## copper indium aluminum oxide (Cu<sub>5</sub>In<sub>2</sub>Al<sub>3</sub>O<sub>10</sub>) (Cmcm)
HSE06 hybrid DFT results
net magnetization: 0.00 μ_B/atom